Computed values

When Al6Ni2Pt3Rh (space group #107) is calculated with SevenNet-0 (machine-learned potential) (remark: doubtful: the cell and its end members may not have kept one structure), the formation energy referenced to the P4/mmm phases of Rh2NiAl3 and Pt2NiAl3 is -8.594 meV/atom.